Computed values

DFT-PBEsol run on cubic LiMg₂Pt in Fm3̄m, cubic, +1% biaxial strain in the (001) plane, other dimensions held finished: mean distance to the nearest neighbour = 2.775 Å, shortest distance from Pt to its first shell of neighbours = 2.775 Å, longest distance from Pt to its first shell of neighbours = 2.775 Å
DFT-PBEsol run on orthorhombic PbCd₂S₃ in Cmmm, orthorhombic, on the lattice of BaCd2S3 finished: mean distance to the nearest neighbour = 2.658 Å, mean distance from the Pb site to its 8 nearest neighbours = 3.259 Å
PBE+D3(BJ) run on trigonal NbMoS₃Se in P3m1, trigonal, +3.6% biaxial strain in the (0001) plane, other dimensions held finished: mean distance to the nearest neighbour = 2.482 Å, shortest distance from Nb to its first shell of neighbours = 2.463 Å, longest distance from Nb to its first shell of neighbours = 2.603 Å
DFT-PBEsol run on macedonite (lead titanate) finished: mean distance to the nearest neighbour = 1.999 Å, lattice constant a = 3.875 Å, shortest distance from Pb to another atom = 2.509 Å; vs observed: a = 3.889 Å (macedonite, tetragonal)
r2SCAN+D3(BJ) run on orthorhombic TaMo₃S₈ in Imm2, orthorhombic, +4.5% biaxial strain in the (010) plane, other dimensions held finished: mean distance to the nearest neighbour = 2.449 Å, shortest distance from Mo to its first shell of neighbours = 2.443 Å, longest distance from Mo to its first shell of neighbours = 2.451 Å
DFT-PBEsol run on orthorhombic TaNb₃C₄ in Pmm2, orthorhombic, on the lattice of TaNb3N4 finished: mean distance to the nearest neighbour = 2.177 Å, mean distance from the C site to its 6 nearest neighbours = 2.209 Å
DFT-PBEsol run on trigonal Ge₃Si₂C in P3m1, trigonal, +2% biaxial strain in the (11-20) plane, other dimensions held finished: mean distance to the nearest neighbour = 2.186 Å, shortest distance from Si to its first shell of neighbours = 1.908 Å, longest distance from Si to its first shell of neighbours = 2.457 Å
DFT-PBE run on rhombohedral Co₄Al₃Si in R3, rhombohedral, +1.6% biaxial strain in the (0001) plane, other dimensions held finished: mean distance to the nearest neighbour = 2.359 Å, shortest distance from Al to its first shell of neighbours = 2.412 Å, longest distance from Al to its first shell of neighbours = 2.890 Å
DFT-PBE run on tetragonal HgGa₂ in I4/mcm, tetragonal, on the lattice of AuGa2 finished: mean distance to the nearest neighbour = 2.603 Å, mean distance from the Hg site to its 10 nearest neighbours = 2.812 Å
DFT-PBEsol run on tetragonal strontium diazenide in I4/mmm, tetragonal, on the lattice of CaN2 finished: mean distance to the nearest neighbour = 1.602 Å, mean distance from the Sr site to its 10 nearest neighbours = 2.532 Å
DFT (r2SCAN) run on Ga4C in R-3m, +1% biaxial strain in the (0001) plane, other dimensions held finished: mean distance to the nearest neighbour = 2.059 Å, shortest distance from Ga to its first shell of neighbours = 2.113 Å, longest distance from Ga to its first shell of neighbours = 2.671 Å
DFT-PBEsol run on SnGeTe2 in R-3m, +2% biaxial strain in the (11-20) plane, other dimensions held finished: mean distance to the nearest neighbour = 3.042 Å, shortest distance from Ge to its first shell of neighbours = 3.003 Å, longest distance from Ge to its first shell of neighbours = 3.034 Å
DFT-PBE run on monoclinic TiVO₄ in P2₁/m, monoclinic, -4.5% biaxial strain in the (100) plane, other dimensions held finished: mean distance to the nearest neighbour = 1.789 Å, shortest distance from V to its first shell of neighbours = 1.711 Å, longest distance from V to its first shell of neighbours = 1.919 Å
DFT-PBE run on orthorhombic ZnHgSeTe in Pmm2, orthorhombic, on the lattice of CdHgSeTe finished: mean distance to the nearest neighbour = 2.722 Å, mean distance from the Zn site to its 4 nearest neighbours = 2.706 Å
DFT-PBE run on defect chalcopyrite zinc gallium selenide in I4̄, tetragonal, +3% biaxial strain in the (001) plane, other dimensions held finished: mean distance to the nearest neighbour = 2.482 Å, shortest distance from Zn to its first shell of neighbours = 2.536 Å, longest distance from Zn to its first shell of neighbours = 2.536 Å
DFT-PBEsol run on hexagonal YNbN₂S in P6̄m2, hexagonal, +1% uniaxial strain along [0001], other dimensions held finished: mean distance to the nearest neighbour = 2.191 Å, shortest distance from S to its first shell of neighbours = 2.790 Å, longest distance from S to its first shell of neighbours = 2.907 Å
DFT-PBE run on monoclinic CoBiTe in P2/m, monoclinic, +2.4% uniaxial strain along [100], other dimensions held finished: mean distance to the nearest neighbour = 2.603 Å, shortest distance from Bi to its first shell of neighbours = 2.677 Å, longest distance from Bi to its first shell of neighbours = 2.685 Å
DFT-PBEsol run on cubic LiDyPd₄ in F4̄3m, cubic, -2.25% biaxial strain in the (001) plane, other dimensions held finished: mean distance to the nearest neighbour = 2.714 Å, shortest distance from Pd to its first shell of neighbours = 2.560 Å, longest distance from Pd to its first shell of neighbours = 2.605 Å
DFT-PBEsol run on HfVNiSi2 in I-4m2, on the lattice of HfTiNiSi2 finished: mean distance to the nearest neighbour = 2.479 Å, mean distance from the V site to its 8 nearest neighbours = 2.525 Å
DFT (r2SCAN) run on MgCdZnO3 in Cm, +1.5% biaxial strain in the (001) plane, other dimensions held finished: mean distance to the nearest neighbour = 2.020 Å, shortest distance from Mg to its first shell of neighbours = 1.962 Å, longest distance from Mg to its first shell of neighbours = 2.046 Å
DFT-PBEsol run on TiNbRu2 in P4/mmm, -2.25% uniaxial strain along [110], other dimensions held finished: mean distance to the nearest neighbour = 2.609 Å, shortest distance from Nb to its first shell of neighbours = 2.694 Å, longest distance from Nb to its first shell of neighbours = 3.155 Å
DFT-PBEsol run on cubic Mn₃Ga in Fm3̄m, cubic, on the lattice of Mn3Si finished: mean distance to the nearest neighbour = 2.417 Å, mean distance from the Ga site to its 8 nearest neighbours = 2.417 Å
DFT (r2SCAN) run on Hg4STe2Se in Pmm2, on the lattice of Cd4STe2Se finished: mean distance to the nearest neighbour = 2.667 Å, mean distance from the Hg site to its 4 nearest neighbours = 2.724 Å
DFT-PBEsol run on In3Ga3NAs5 in Pm, +1.6% uniaxial strain along [001], other dimensions held finished: mean distance to the nearest neighbour = 2.343 Å, shortest distance from N to its first shell of neighbours = 1.970 Å, longest distance from N to its first shell of neighbours = 2.314 Å
DFT-PBE run on TiMo2N3 in P-3m1, +4.5% shear strain between [0001] and [11-20] finished: mean distance to the nearest neighbour = 2.115 Å, shortest distance from Mo to its first shell of neighbours = 2.137 Å, longest distance from Mo to its first shell of neighbours = 2.229 Å
DFT-PBEsol run on ilmenite-type MnSnO3 in R-3, +3% biaxial strain in the (0001) plane, other dimensions held finished: mean distance to the nearest neighbour = 2.107 Å, shortest distance from Mn to its first shell of neighbours = 2.137 Å, longest distance from Mn to its first shell of neighbours = 2.381 Å
DFT-PBE run on AgPb4O4Cl, sheet, -0.5% biaxial strain in its plane finished: mean distance to the nearest neighbour = 2.310 Å, height between the outermost atoms = 5.914 Å, shortest distance from Cl to its first shell of neighbours = 2.483 Å, longest distance from Cl to its first shell of neighbours = 2.483 Å
DFT (LDA) run on nickel phosphorus trisulfide, free-standing 2D crystal, +1.5% biaxial strain in its plane (remark: doubtful) finished: mean distance to the nearest neighbour = 2.108 Å, height between the outermost atoms = 2.826 Å, shortest distance from Ni to its first shell of neighbours = 2.340 Å, longest distance from Ni to its first shell of neighbours = 2.340 Å
DFT-PBE run on tetragonal Li₂ZnSnS₄ in I4̄2m, tetragonal, +1.5% uniaxial strain along [100], other dimensions held finished: mean distance to the nearest neighbour = 2.406 Å, shortest distance from Sn to its first shell of neighbours = 2.442 Å, longest distance from Sn to its first shell of neighbours = 2.442 Å
DFT-PBEsol run on trigonal Hg₂SSe in P3m1, trigonal, +3% biaxial strain in the (0001) plane, other dimensions held finished: mean distance to the nearest neighbour = 2.628 Å, shortest distance from Se to its first shell of neighbours = 2.688 Å, longest distance from Se to its first shell of neighbours = 2.713 Å
DFT-PBEsol run on hexagonal AlInO₃ in P6₃/mmc, hexagonal, on the lattice of ScInO3 finished: mean distance to the nearest neighbour = 2.048 Å, mean distance from the Al site to its 5 nearest neighbours = 1.988 Å
DFT-PBEsol run on orthorhombic ZnGa₄ in Ccce, orthorhombic, on the lattice of AuGa4 finished: mean distance to the nearest neighbour = 2.636 Å, mean distance from the Zn site to its 8 nearest neighbours = 2.640 Å